Calculated properties

[DFT (r2SCAN)] TaSi2 [P6222], free-standing 0.97 nm diameter [10-10] nanowire, 42 atoms per repeat, as Ta14Si28, 300 K, current along the wire, by projection on atomic spheres (remark: partly reconstructed from the ideal cut): share of the ballistic conductance (on the undercoordinated atoms) = 85.0 %
[DFT (r2SCAN)] hexagonal VSi2 [P6222, hexagonal], substrate-free layer, 0.74 nm thick, parallel to the (10-11) plane, 16 atomic planes, both surfaces truncated at the Si plane 0.60 Å above the next Si plane, current in the [1-210] direction at 300 K, site-projected within atomic spheres (remark: magnetic here, unlike the bulk, perhaps spuriously; functionals differ widely on its moments): share of the ballistic conductance (layer 13 from the top, V/Si) = 13.3 %, share of the ballistic conductance (layer 14 from the top, Si) = 2.0 %, share of the ballistic conductance (layer 15 from the top, Si) = 2.3 %, share of the ballistic conductance (layer 16 from the top, Si) = 1.5 %
[DFT (r2SCAN)] cubic OsSi [Pm-3m, cubic], substrate-free layer, 3.95 nm thick, parallel to the (110) plane, 19-layer slab at 300 K, current in the [001] direction, from site projections within atomic spheres: share of the ballistic conductance (layer 7 from the top, Os/Si) = 4.1 %, share of the ballistic conductance (layer 8 from the top, Os/Si) = 4.1 %, share of the ballistic conductance (layer 9 from the top, Os/Si) = 4.1 %, share of the ballistic conductance (layer 10 from the top, Os/Si) = 4.1 %
[DFT (r2SCAN)] cubic RhAl [Pm-3m, cubic], substrate-free layer, 0.43 nm thick, parallel to the (111) plane, 5 atomic layers, Al-terminated on both sides, T = 300 K, transport along [10-1], projected onto atomic spheres: share of the ballistic conductance (layer 1 from the top, Al) = 10.2 %, share of the ballistic conductance (layer 2 from the top, Rh) = 35.7 %, share of the ballistic conductance (layer 3 from the top, Al) = 8.1 %
[DFT (r2SCAN)] PtAl [P213], free-standing 3.1 nm thick (110) film, 54 atomic layers, both faces Al-terminated and cut 0.65 Å above the next Al/Pt layer, 300 K, current along [001], by projection on atomic spheres: share of the ballistic conductance (layer 43 from the top, Al) = 0.3 %, share of the ballistic conductance (layer 44 from the top, Al/Pt) = 2.3 %, share of the ballistic conductance (layer 45 from the top, Pt) = 2.5 %, share of the ballistic conductance (layer 46 from the top, Pt) = 2.6 %, share of the ballistic conductance (layer 47 from the top, Al/Pt) = 2.6 %, share of the ballistic conductance (layer 48 from the top, Al) = 0.4 %
[DFT (r2SCAN)] cubic RuAl [Pm-3m, cubic], substrate-free layer, 1.12 nm thick, parallel to the (111) plane, 13 atomic layers thick, Al-terminated top and bottom, top side covered with 6.5 ordered O adatoms per nm², current in the [10-1] direction at 300 K, site-projected within atomic spheres: share of the ballistic conductance (layer 12 from the top, Ru) = 16.0 %, share of the ballistic conductance (layer 13 from the top, Al) = 1.6 %
[DFT (r2SCAN)] cubic CoSi [P213, cubic], substrate-free layer, 0.76 nm thick, parallel to the (111) plane, asymmetric 12-layer slab, Co-terminated top cut 0.71 Å above the underlying Si layer, ordered H adlayer of 3 atoms nm⁻² on top, 300 K, transport direction [10-1], atom-resolved by atomic-sphere projection (remark: magnetic here, unlike the bulk, perhaps spuriously; functionals differ widely on its moments; very sensitive to the Fermi level): share of the ballistic conductance (layer 12 from the top, Si) = 2.7 %
[DFT (r2SCAN)] tetragonal WSi2 [I4/mmm, tetragonal], substrate-free layer, 3.12 nm thick, parallel to the (001) plane, 24 atomic layers, Si termination top and bottom, bulk-truncated d12(Si–W) = 1.29 Å, 300 K, I ∥ [010], site-projected within atomic spheres: share of the ballistic conductance (layer 7 from the top, Si) = 0.7 %, share of the ballistic conductance (layer 8 from the top, W) = 7.3 %, share of the ballistic conductance (layer 9 from the top, Si) = 0.6 %, share of the ballistic conductance (layer 10 from the top, Si) = 0.8 %, share of the ballistic conductance (layer 11 from the top, W) = 7.4 %, share of the ballistic conductance (layer 12 from the top, Si) = 0.7 %
[DFT (r2SCAN)] Ti [P63/mmc], free-standing 3.01 nm thick (0001) film, 13 atomic layers, 300 K, current along [11-20], by projection on atomic spheres (remark: magnetic here, unlike the bulk, perhaps spuriously; functionals differ widely on its moments): share of the ballistic conductance (layer 1 from the top) = 7.3 %, share of the ballistic conductance (layer 2 from the top) = 7.1 %, share of the ballistic conductance (layer 3 from the top) = 7.8 %, share of the ballistic conductance (layer 4 from the top) = 7.4 %, share of the ballistic conductance (layer 5 from the top) = 8.2 %, share of the ballistic conductance (layer 6 from the top) = 8.0 %
[DFT (r2SCAN)] tetragonal NbP [I41md, tetragonal], substrate-free layer, 0.67 nm thick, parallel to the (100) plane, 4 atomic planes, ordered array of 2.6 Cl adatoms per nm² on the upper surface, at 300 K, current flow in the [010] direction, resolved by projecting onto atom-centered spheres: share of the ballistic conductance (on the adsorbed Cl) = 0.8 %, share of the ballistic conductance (layer 1 from the top, Nb/P) = 25.5 %, share of the ballistic conductance (layer 2 from the top, Nb/P) = 17.8 %, share of the ballistic conductance (layer 3 from the top, Nb/P) = 21.5 %, share of the ballistic conductance (layer 4 from the top, Nb/P) = 34.5 %
[DFT (r2SCAN)] ScAl [Pm-3m], free-standing 1.85 nm thick (111) film, 19 atomic layers, both faces Al-terminated, 300 K, current along [10-1], by projection on atomic spheres: share of the ballistic conductance (layer 7 from the top, Al) = 0.6 %, share of the ballistic conductance (layer 8 from the top, Sc) = 10.9 %, share of the ballistic conductance (layer 9 from the top, Al) = 0.6 %, share of the ballistic conductance (layer 10 from the top, Sc) = 12.2 %
[DFT (r2SCAN)] tetragonal Os2Al3 [I4/mmm, tetragonal], substrate-free layer, 2.2 nm thick, parallel to the (110) plane, 10-layer slab at 300 K, current in the [1-10] direction, from site projections within atomic spheres: share of the ballistic conductance (layer 1 from the top, Al/Os) = 20.2 %, share of the ballistic conductance (layer 2 from the top, Al/Os) = 8.6 %, share of the ballistic conductance (layer 3 from the top, Al/Os) = 6.8 %, share of the ballistic conductance (layer 4 from the top, Al/Os) = 7.4 %, share of the ballistic conductance (layer 5 from the top, Al/Os) = 7.0 %
[DFT (r2SCAN)] orthorhombic Ni2Si [Pnma, orthorhombic], substrate-free layer, 0.92 nm thick, parallel to the (010) plane, 5-layer slab at 300 K, current in the [100] direction, from site projections within atomic spheres: share of the ballistic conductance (layer 1 from the top, Ni/Si) = 24.0 %, share of the ballistic conductance (layer 2 from the top, Ni/Si) = 17.6 %, share of the ballistic conductance (layer 3 from the top, Ni/Si) = 16.8 %, share of the ballistic conductance (layer 4 from the top, Ni/Si) = 17.6 %, share of the ballistic conductance (layer 5 from the top, Ni/Si) = 24.1 %
[DFT (r2SCAN)] cubic Mo [Im-3m, cubic], substrate-free layer, 1.18 nm thick, parallel to the (111) plane, 13 atomic planes, ordered array of 5.8 H adatoms per nm² on the upper surface, at 300 K, current flow in the [10-1] direction, resolved by projecting onto atom-centered spheres: share of the ballistic conductance (layer 6 from the top) = 6.4 %, share of the ballistic conductance (layer 7 from the top) = 7.1 %, share of the ballistic conductance (layer 8 from the top) = 7.4 %, share of the ballistic conductance (layer 9 from the top) = 6.1 %, share of the ballistic conductance (layer 10 from the top) = 6.8 %, share of the ballistic conductance (layer 11 from the top) = 10.0 %
[DFT (r2SCAN)] orthorhombic TiSi2 [Fddd, orthorhombic], substrate-free layer, 2.98 nm thick, parallel to the (001) plane, a < b < c setting, 14 atomic layers thick, ordered H adlayer of 5.1 atoms/nm² on the top surface, T = 300 K, transport along [1-10], projected onto atomic spheres: share of the ballistic conductance (layer 6 from the top, Ti/Si) = 7.5 %, share of the ballistic conductance (layer 7 from the top, Ti/Si) = 7.3 %, share of the ballistic conductance (layer 8 from the top, Ti/Si) = 7.2 %, share of the ballistic conductance (layer 9 from the top, Ti/Si) = 7.1 %, share of the ballistic conductance (layer 10 from the top, Ti/Si) = 6.5 %, share of the ballistic conductance (layer 11 from the top, Ti/Si) = 6.3 %
[DFT (r2SCAN)] trigonal Cu2Al3 [P-3m1, trigonal], substrate-free layer, 2.91 nm thick, parallel to the (10-10) plane, 25 atomic layers, Al-terminated on both sides, T = 300 K, transport along [1-210], projected onto atomic spheres: share of the ballistic conductance (layer 13 from the top, Al) = 1.1 %
[DFT (r2SCAN)] tetragonal Ru2Al3 [I4/mmm, tetragonal], substrate-free layer, 0.36 nm thick, parallel to the (101) plane, 6 atomic planes, both surfaces truncated at the Al plane 0.58 Å above the next Al plane, current in the [010] direction at 300 K, site-projected within atomic spheres (remark: partly reconstructed from the ideal cut): share of the ballistic conductance (layer 1 from the top, Al) = 3.8 %, share of the ballistic conductance (layer 2 from the top, Al) = 4.4 %, share of the ballistic conductance (layer 3 from the top, Ru) = 41.9 %
[DFT (r2SCAN)] cubic Mo3Al [Pm-3n, cubic], substrate-free layer, 0.61 nm thick, parallel to the (110) plane, 7 atomic layers, Mo termination top and bottom, bulk-truncated d12(Mo–Al) = 0.87 Å, 300 K, I ∥ [001], site-projected within atomic spheres (remark: magnetic here, unlike the bulk, perhaps spuriously; functionals differ widely on its moments): share of the ballistic conductance (layer 1 from the top, Mo) = 25.2 %, share of the ballistic conductance (layer 2 from the top, Al) = 1.5 %, share of the ballistic conductance (layer 3 from the top, Mo) = 18.1 %, share of the ballistic conductance (layer 4 from the top, Mo) = 10.2 %, share of the ballistic conductance (layer 5 from the top, Mo) = 18.1 %, share of the ballistic conductance (layer 6 from the top, Al) = 1.5 %
[DFT (r2SCAN)] tetragonal Al3Zr [I4/mmm, tetragonal], unsupported Ø 0.94 nm nanowire with [100] axial orientation, made, D0_23, 16-atom axial repeat (Al12Zr4), T = 300 K, axial transport, atomic-sphere projection (remark: magnetic here, unlike the bulk, perhaps spuriously; its moments gain little, and may vanish with more k-points): share of the ballistic conductance (on the undercoordinated atoms) = 99.0 %
[DFT (r2SCAN)] OsAl [Pm-3m], free-standing 3.03 nm thick (111) film, 35 atomic layers, both faces Al-terminated, 300 K, current along [10-1], by projection on atomic spheres: share of the ballistic conductance (layer 25 from the top, Al) = 0.2 %, share of the ballistic conductance (layer 26 from the top, Os) = 5.4 %, share of the ballistic conductance (layer 27 from the top, Al) = 0.1 %, share of the ballistic conductance (layer 28 from the top, Os) = 5.3 %, share of the ballistic conductance (layer 29 from the top, Al) = 0.1 %, share of the ballistic conductance (layer 30 from the top, Os) = 5.5 %
[DFT (r2SCAN)] TaN [Fm-3m], free-standing 1.87 nm thick (110) film, 12 atomic layers, 300 K, current along [1-10], by projection on atomic spheres (remark: magnetic here, unlike the bulk, perhaps spuriously): share of the ballistic conductance (layer 7 from the top, Ta/N) = 8.0 %, share of the ballistic conductance (layer 8 from the top, Ta/N) = 8.0 %, share of the ballistic conductance (layer 9 from the top, Ta/N) = 8.4 %, share of the ballistic conductance (layer 10 from the top, Ta/N) = 7.1 %, share of the ballistic conductance (layer 11 from the top, Ta/N) = 7.0 %, share of the ballistic conductance (layer 12 from the top, Ta/N) = 11.4 %